Simulation summary

r²SCAN gives vaterite-type YBO3 (C2/c) a hole effective mass mh* normal to the (001) plane of 1.5 mₑ, a b-axis hole mass mh,b of 10 mₑ and a hole effective mass along [100] of 23 mₑ.
r²SCAN gives NbSiO4 (I41/amd, #141) an effective mass of holes in the a–b plane of 1.3 mₑ and a hole effective mass along the c axis of 3.5 mₑ.
r2SCAN+rVV10 gives Ca2BrCl3 (R-3m, #166) an effective mass of holes in the a–b plane of 2.5 mₑ and a hole effective mass along the c axis of 0.78 mₑ.
r²SCAN gives Ag2PbO2 (C2/c, #15) a hole effective mass at 15 degrees from the crystallographic a direction of 0.50 mₑ, a hole effective mass at 15° from the c* axis of 2.0 mₑ and a b-axis hole mass mh,b of 5.7 mₑ.
r2SCAN+rVV10 gives ScCl3 (R-3, #148) an effective mass of holes in the a–b plane of 4.9 mₑ and a hole effective mass along the c axis of 0.85 mₑ.
r2SCAN+rVV10 predicts that InSnBr3 (R-3) has an effective mass of holes in the a–b plane of 4.1 mₑ and a hole effective mass along the c axis of 2.1 mₑ.
r2SCAN+rVV10 predicts that C7H5AgN4 (P21/c, #14) has a valence-band hole effective mass at an angle of 12° to c of 16 mₑ and a b-axis hole mass mh,b of 48 mₑ.
r²SCAN gives B (Pnnm) a hole effective mass along the c axis of 0.36 mₑ, a hole effective mass along [100] of 0.77 mₑ and a b-axis hole mass mh,b of 1.5 mₑ. In experiments on B (β-rhombohedral, R-3m), the hole mass is 1.8 m_e.